First-principles data

At the transition-state theory with Eckart tunneling on PW6B95-D3(BJ)//ωB97X-D3(BJ) level, the gas-phase abstraction from the aluminum complex Al(N(CH3)2)3 by CH3, yielding Al(CH3NCH2)(N(CH3)2)2 and CH4 shows a log₁₀ of the rate coefficient in cm³ molecule⁻¹ s⁻¹ at 100 °C in the high-pressure limit of -15.4, a log₁₀ of the rate coefficient in cm³ molecule⁻¹ s⁻¹ at 200 °C in the high-pressure limit of -14.9, a log₁₀ of the rate coefficient in cm³ molecule⁻¹ s⁻¹ at 300 °C in the high-pressure limit of -14.5 and a log₁₀ of the rate coefficient in cm³ molecule⁻¹ s⁻¹ at 400 °C in the high-pressure limit of -14.2. At the DFT (r2SCAN) level, wurtzite Al0.75Sc0.25N with Mg on 2.08% of the cation sites and Zr on 2.08% of the cation sites (stress-free, one quasi-random Al34Sc12ZrMgN48 cell, lowest unconstrained path found for polarization reversal in 48 formula units) (remark: not checked against measurements) shows a ΔEsw (switching barrier) of 71.8 meV per formula unit.